DFT results

When ZrO2 in P42/nmc (+2.25% shear strain between [110] and [001]) is calculated with GLLB-SC (remark: doubtful), the hole effective mass (harmonic mean over directions) is 1.736 m_0.
When InScO3 in P63/mmc (same cell size and shape as InGaO3) is calculated with LDA (remark: doubtful), the hole effective mass (harmonic mean over directions) is 1.287 m_0.
We ran PBE on TlAg2AsO4 in I-42m and found that its hole effective mass (harmonic mean over directions) is 1.410 m_0.
We ran r2SCAN on a sheet of Ga2SeS (+3% biaxial strain in its plane) (remark: doubtful) and found that its hole effective mass (harmonic mean over directions) is 2.265 m_0.
We ran PBE on LaYAl2O6 in I-42m (+1% biaxial strain in the (100) plane) and found that its hole effective mass (harmonic mean over directions) is 1.006 m_0.
We ran PBEsol on Sn2GeSiO8 in C2/m and found that its hole effective mass (harmonic mean over directions) is 1.393 m_0 and its relative energy E_rel (reference: P2/m ordering) is -14.19 meV/atom.
When LaOBiS2 in P4/nmm (uniaxial [110] strain of +1.5%) is calculated with vdW-DF-cx, the hole effective mass (harmonic mean over directions) is 1.652 m_0, the energy relative to the unstrained structure is 2.238 meV/atom and the σ_uniaxial (tensile > 0) is 2.082 GPa.
When MgZnHf2O6 in R3 (-2.4% (0001) biaxial strain) is calculated with PBEsol (remark: doubtful), the hole effective mass (harmonic mean over directions) is 1.838 m_0.
We ran PBE on InAl5P6 in Cm (-3% uniaxial strain along [010]) and found that its hole effective mass (harmonic mean over directions) is 0.406 m_0.
We ran PBE on ScPb2TaO6 in Pmm2 (-3% [100] uniaxial strain, lateral dimensions fixed) and found that its hole effective mass (harmonic mean over directions) is 0.517 m_0, its energy relative to the unstrained structure is 11.74 meV/atom and its σ_uniaxial (tensile > 0) is -8.678 GPa.
When ScBN2 in Pna21 is calculated with GLLB-SC, the hole effective mass (harmonic mean over directions) is 1.094 m_0.
We ran PBEsol on In2GaAlS6 in Cm and found that its hole effective mass (harmonic mean over directions) is 0.929 m_0.
When Hf3Si3N8 in P-6 is calculated with r2SCAN, the hole effective mass (harmonic mean over directions) is 3.112 m_0, the Hill-averaged shear modulus GH is 46.31 GPa, the VRH Young's modulus is 127.4 GPa, the elastic modulus C11 is 238.2 GPa and the elastic modulus C12 is 163.1 GPa.
We ran PBEsol on Pb3ZrTi2O9 in P4mm (+1.5% (001) biaxial strain) and found that its hole effective mass (harmonic mean over directions) is 0.521 m_0, its energy relative to the unstrained structure is 3.266 meV/atom and its mean in-plane stress σ∥ (positive = tensile) is 2.831 GPa.
When BP in F-43m (same cell size and shape as BAs) is calculated with PW91, the hole effective mass (harmonic mean over directions) is 0.280 m_0.
We ran PBEsol on HfGeO4 in R-3m and found that its hole effective mass (harmonic mean over directions) is 0.959 m_0.